Calculations on a Ga atom (neighbours O at 1.86, 1.91, 1.91 and 1.92 Å; nearest metal Ga at 2.82 Å; 1.78 Å from the defect) at an O vacancy holding one H (charge 0; as H on metal; the missing O was bonded to 3 Ga; nearest metals Ga at 1.4 Å, Ga at 1.8 Å, Ga at 2.6 Å, Ga at 3.4 Å and Ga at 3.5 Å) in amorphous-phase Ga2O3 with HSE06 on r2SCAN geometries (remark: a learned potential made the glass; this form is never the stable one in HSE06) yield a net s spin on the atom (in its PAW sphere) of 0.019 electrons, a net p spin on the atom (in its PAW sphere) of 0.036 electrons and a net d spin on the atom (in its PAW sphere) of 0.021 electrons.
Calculations on an In atom (neighbours O at 2.06, 2.15, 2.18, 2.23 and 2.26 Å; nearest metal Zn at 3.03 Å; 2.23 Å from the defect) at an O vacancy (charge +1; the missing O was bonded to 2 In and 1 Zn; nearest metals In at 2.0 Å, Zn at 2.1 Å, In at 2.2 Å, In at 3.1 Å and In at 3.3 Å) in a-InZnO (In:Zn = 1:1) with LAK on r2SCAN geometries (remark: a learned potential made the glass; it may ionize in a larger cell; this form is never the stable one in HSE06) yield a net s spin on the atom (in its PAW sphere) of 0.005 electrons, a net p spin on the atom (in its PAW sphere) of 0.004 electrons and a net d spin on the atom (in its PAW sphere) of 0.005 electrons.
Calculations on an O atom (neighbours Ga at 1.92 Å (which has 6 O), In at 2.05 Å (5 O), Zn at 2.10 Å (5 O), In at 2.34 Å (5 O); 3.54 Å from the defect) at an O vacancy (charge +1; the missing O was bonded to 3 In and 1 Ga; nearest metals In at 2.1 Å, In at 2.3 Å, Ga at 2.7 Å, In at 2.8 Å and In at 3.6 Å) in non-crystalline InGaZnO4 formed by cooling at 270 kelvin per picosecond with HSE06 on r2SCAN geometries (remark: a learned potential made the glass; it may ionize in a larger cell; this form is never the stable one in HSE06) yield a net s spin on the atom (in its PAW sphere) of 0.006 electrons and a net p spin on the atom (in its PAW sphere) of 0.039 electrons.
Calculations on an In atom (neighbours O at 2.07, 2.12, 2.16, 2.26 and 2.40 Å; nearest metal Ga at 2.85 Å; 2.25 Å from the defect) at an O vacancy (charge +1; the missing O was bonded to 1 In and 2 Ga; nearest metals Ga at 1.8 Å, In at 2.3 Å, Ga at 3.0 Å, Zn at 3.1 Å and Ga at 3.4 Å) in amorphous In-Ga-Zn oxide (In:Ga:Zn = 1:1:2) with HSE06 on r2SCAN geometries (remark: a learned potential made the glass; it may ionize in a larger cell; this form is never the stable one in HSE06) yield a net s spin on the atom (in its PAW sphere) of 0.043 electrons, a net p spin on the atom (in its PAW sphere) of 0.027 electrons and a net d spin on the atom (in its PAW sphere) of 0.010 electrons.
Calculations on a Zn atom (neighbours O at 1.90, 1.96, 1.98 and 2.05 Å; nearest metal Zn at 2.84 Å; 4.66 Å from the defect) at interstitial H (charge 0; as H on metal; nearest metals Zn at 1.6 Å, In at 2.2 Å, Ga at 2.5 Å, Ga at 3.1 Å and Ga at 3.2 Å) in amorphous multicomponent oxide with In, Ga and Zn cations in a mole ratio of 1:3:2 with LAK on r2SCAN geometries (remark: a learned potential made the glass; the structure isn't a minimum in HSE06; this form is never the stable one in HSE06) yield a net s spin on the atom (in its PAW sphere) of -0.004 electrons, a net p spin on the atom (in its PAW sphere) of -0.003 electrons and a net d spin on the atom (in its PAW sphere) of 0.043 electrons.
With r2SCAN, we obtain for an In atom (neighbours O at 2.10, 2.13, 2.17, 2.18 and 2.20 Å; nearest metal Ga at 3.06 Å; 5.06 Å from the defect) at an O vacancy (charge +1; the missing O was bonded to 1 Ga and 2 Zn; nearest metals Zn at 1.8 Å, Ga at 1.8 Å, Ga at 2.8 Å, Zn at 2.9 Å and Zn at 3.4 Å) in amorphous multicomponent oxide with In, Ga and Zn cations in a mole ratio of 1:3:6 (remark: a learned potential made the glass; it may ionize in a larger cell; this form is never the stable one in HSE06) a net s spin on the atom (in its PAW sphere) of 0.004 electrons, a net p spin on the atom (in its PAW sphere) of 0.001 electrons and a net d spin on the atom (in its PAW sphere) of 0.000 electrons.
With r2SCAN, we obtain for a Zn atom (neighbours O at 1.93, 1.95, 1.98 and 2.36 Å; H at 1.78 Å; nearest metal Zn at 2.69 Å; 1.78 Å from the defect) at interstitial H (charge 0; as H on metal; nearest metals Zn at 1.7 Å, Zn at 1.8 Å, Zn at 2.1 Å, Zn at 3.5 Å and Ga at 3.5 Å) in amorphous In-Ga-Zn oxide (In:Ga:Zn = 2:1:3) (remark: a learned potential made the glass; the structure isn't a minimum in HSE06; this form is never the stable one in HSE06) a net s spin on the atom (in its PAW sphere) of -0.008 electrons, a net p spin on the atom (in its PAW sphere) of -0.005 electrons and a net d spin on the atom (in its PAW sphere) of 0.049 electrons.
With r2SCAN, we obtain for an In atom (neighbours O at 2.06, 2.16, 2.19, 2.27, 2.36 and 2.60 Å; nearest metal In at 3.40 Å; 4.03 Å from the defect) at an O vacancy (charge +1; the missing O was bonded to 1 In, 1 Ga and 2 Zn; nearest metals In at 1.8 Å, Zn at 2.2 Å, Zn at 2.6 Å, Ga at 3.0 Å and Ga at 3.6 Å) in amorphous multicomponent oxide with In, Ga and Zn cations in a mole ratio of 3:1:2 (remark: a learned potential made the glass; this form is never the stable one in HSE06) a net s spin on the atom (in its PAW sphere) of 0.002 electrons, a net p spin on the atom (in its PAW sphere) of 0.000 electrons and a net d spin on the atom (in its PAW sphere) of 0.000 electrons.
Calculations on a Zn atom (neighbours O at 1.92, 1.99 and 2.04 Å; nearest metal Ga at 2.54 Å; 1.7 Å from the defect) at an O vacancy holding one H (charge 0; as H on metal; the missing O was bonded to 1 Ga and 2 Zn; nearest metals Ga at 1.6 Å, Zn at 1.7 Å, Zn at 2.3 Å, Ga at 3.2 Å and Ga at 3.4 Å) in amorphous Ga-Zn oxide (Ga:Zn = 1:1) with LAK on r2SCAN geometries (remark: a learned potential made the glass; this form is never the stable one in HSE06) yield a net s spin on the atom (in its PAW sphere) of 0.084 electrons, a net p spin on the atom (in its PAW sphere) of 0.077 electrons and a net d spin on the atom (in its PAW sphere) of 0.003 electrons.
With LAK on r2SCAN geometries, we obtain for an In atom (neighbours O at 2.04, 2.16 and 2.16 Å; nearest metal Ga at 2.88 Å; 1.89 Å from the defect) with the most spin in its sphere at an O vacancy (charge +1; the missing O was bonded to 1 In, 1 Ga and 1 Zn; nearest metals In at 1.9 Å, Zn at 2.0 Å, Ga at 2.6 Å, Ga at 3.7 Å and Ga at 3.9 Å) in amorphous multicomponent oxide with In, Ga and Zn cations in a mole ratio of 1:2:1 (remark: a learned potential made the glass; this form is never the stable one in HSE06) a net s spin on the atom (in its PAW sphere) of 0.190 electrons, a net p spin on the atom (in its PAW sphere) of 0.114 electrons and a net d spin on the atom (in its PAW sphere) of -0.012 electrons.
Calculations on a Ga atom (neighbours O at 1.83, 1.84, 1.88 and 1.92 Å; nearest metal Ga at 3.10 Å; 4.45 Å from the defect) at an O vacancy holding one H (charge 0; as H on metal; the missing O was bonded to 2 Ga and 1 Zn; nearest metals Ga at 1.8 Å, Ga at 2.0 Å, Zn at 2.1 Å, Ga at 2.9 Å and Ga at 3.6 Å) in amorphous multicomponent oxide with In, Ga and Zn cations in a mole ratio of 1:4:1 with r2SCAN (remark: a learned potential made the glass; it may ionize in a larger cell; this form is never the stable one in HSE06) yield a net s spin on the atom (in its PAW sphere) of 0.010 electrons, a net p spin on the atom (in its PAW sphere) of 0.006 electrons and a net d spin on the atom (in its PAW sphere) of 0.001 electrons.
Calculations on a Zn atom (neighbours O at 1.90, 1.93, 2.05 and 2.24 Å; nearest metal Ga at 3.17 Å; 2.8 Å from the defect) at interstitial H (charge 0; as H on metal; nearest metals Zn at 1.9 Å, Zn at 1.9 Å, Zn at 2.8 Å, Ga at 2.9 Å and Ga at 3.4 Å) in a-GaZnO (Ga:Zn = 1:2) with LAK on r2SCAN geometries (remark: a learned potential made the glass; the structure isn't a minimum in HSE06; this form is never the stable one in HSE06) yield a net s spin on the atom (in its PAW sphere) of -0.001 electrons, a net p spin on the atom (in its PAW sphere) of -0.001 electrons and a net d spin on the atom (in its PAW sphere) of 0.000 electrons.
Calculations on an O atom (neighbours Ga at 1.87 Å (which has 3 O), In at 2.26 Å (6 O), In at 2.27 Å (6 O), In at 2.39 Å (6 O); 2.6 Å from the defect) at an O vacancy (charge +1; the missing O was bonded to 1 In and 2 Ga; nearest metals Ga at 1.9 Å, Ga at 2.0 Å, In at 2.5 Å, In at 2.9 Å and Ga at 3.2 Å) in a-InGaO (In:Ga = 1:1) with HSE06 on r2SCAN geometries (remark: a learned potential made the glass; it may ionize in a larger cell; this form is never the stable one in HSE06) yield a net s spin on the atom (in its PAW sphere) of 0.010 electrons and a net p spin on the atom (in its PAW sphere) of 0.053 electrons.
Calculations on a Ga atom (neighbours O at 1.82, 1.85, 1.85 and 1.87 Å; nearest metal Ga at 3.03 Å; 2.55 Å from the defect) at interstitial H (charge 0; as H on metal; nearest metals Zn at 1.7 Å, Ga at 1.9 Å, Ga at 2.6 Å, Zn at 2.8 Å and Ga at 3.4 Å) in amorphous Ga-Zn oxide (Ga:Zn = 2:1) with r2SCAN (remark: a learned potential made the glass; the structure isn't a minimum in HSE06; this form is never the stable one in HSE06) yield a net s spin on the atom (in its PAW sphere) of -0.002 electrons, a net p spin on the atom (in its PAW sphere) of -0.003 electrons and a net d spin on the atom (in its PAW sphere) of -0.001 electrons.
Calculations on a Zn atom (neighbours O at 1.96, 1.97, 2.00 and 2.04 Å; nearest metal Zn at 2.71 Å; 4.6 Å from the defect) at an O vacancy (charge +1; the missing O was bonded to 2 In and 1 Ga; nearest metals In at 1.9 Å, Ga at 2.2 Å, In at 2.2 Å, Zn at 3.8 Å and In at 3.9 Å) in amorphous multicomponent oxide with In, Ga and Zn cations in a mole ratio of 2:1:1 with HSE06 on r2SCAN geometries (remark: a learned potential made the glass; this form is never the stable one in HSE06) yield a net s spin on the atom (in its PAW sphere) of 0.001 electrons, a net p spin on the atom (in its PAW sphere) of 0.002 electrons and a net d spin on the atom (in its PAW sphere) of 0.001 electrons.
Calculations on an In atom (neighbours O at 2.02, 2.07, 2.18 and 2.42 Å; nearest metal In at 3.15 Å; 2.07 Å from the defect) with the most spin in its sphere at an O vacancy (charge +1; the missing O was bonded to 4 In; nearest metals In at 1.9 Å, In at 2.1 Å, In at 2.3 Å, In at 2.8 Å and Zn at 3.8 Å) in amorphous multicomponent oxide with In, Ga and Zn cations in a mole ratio of 3:1:1 with HSE06 on r2SCAN geometries (remark: a learned potential made the glass; the structure isn't a minimum in HSE06; this form is never the stable one in HSE06) yield a net s spin on the atom (in its PAW sphere) of 0.077 electrons, a net p spin on the atom (in its PAW sphere) of 0.065 electrons and a net d spin on the atom (in its PAW sphere) of 0.007 electrons.
With LAK on r2SCAN geometries, we obtain for a Ga atom (neighbours O at 1.80, 1.86, 1.87 and 1.87 Å; nearest metal Ga at 3.13 Å; 4.53 Å from the defect) at an O vacancy (charge +1; the missing O was bonded to 3 Ga; nearest metals Ga at 1.8 Å, Ga at 2.3 Å, Ga at 2.7 Å, Ga at 2.9 Å and Ga at 3.0 Å) in a-InGaO (In:Ga = 1:2) (remark: a learned potential made the glass; it may ionize in a larger cell; this form is never the stable one in HSE06) a net s spin on the atom (in its PAW sphere) of 0.005 electrons, a net p spin on the atom (in its PAW sphere) of 0.004 electrons and a net d spin on the atom (in its PAW sphere) of 0.001 electrons.
Calculations on an O atom (neighbours In at 2.03 Å (which has 5 O), In at 2.08 Å (6 O), In at 2.13 Å (6 O); H at 2.20 Å; 2.2 Å from the defect) at interstitial H (charge 0; as H on metal; nearest metals In at 2.0 Å, In at 2.1 Å, Zn at 3.1 Å, In at 3.2 Å and In at 3.5 Å) in a-InZnO (In:Zn = 5:1) with LAK on r2SCAN geometries (remark: a learned potential made the glass; the structure isn't a minimum in HSE06; this form is never the stable one in HSE06) yield a net s spin on the atom (in its PAW sphere) of 0.007 electrons and a net p spin on the atom (in its PAW sphere) of 0.194 electrons.
Calculations on a Ga atom (neighbours O at 1.81, 1.87, 1.90 and 1.92 Å; nearest metal Ga at 3.08 Å; 4.01 Å from the defect) at an O vacancy (charge +1; the missing O was bonded to 3 Ga; nearest metals Ga at 1.8 Å, Ga at 1.9 Å, Ga at 2.9 Å, Zn at 3.7 Å and Ga at 3.7 Å) in a-GaZnO (Ga:Zn = 5:1) with r2SCAN (remark: a learned potential made the glass; this form is never the stable one in HSE06) yield a net s spin on the atom (in its PAW sphere) of 0.013 electrons, a net p spin on the atom (in its PAW sphere) of 0.010 electrons and a net d spin on the atom (in its PAW sphere) of 0.000 electrons.
With r2SCAN, we obtain for an O atom (neighbours Zn at 1.95 Å (which has 4 O), In at 2.09 Å (4 O), In at 2.14 Å (5 O), In at 2.24 Å (7 O); 3.15 Å from the defect) at an O vacancy (charge +1; the missing O was bonded to 2 In, 1 Ga and 1 Zn; nearest metals Zn at 1.6 Å, In at 1.9 Å, In at 2.4 Å, Ga at 2.6 Å and Ga at 3.7 Å) in amorphous multicomponent oxide with In, Ga and Zn cations in a mole ratio of 2:3:1 (remark: a learned potential made the glass; it may ionize in a larger cell; this form is never the stable one in HSE06) a net s spin on the atom (in its PAW sphere) of 0.007 electrons and a net p spin on the atom (in its PAW sphere) of 0.050 electrons.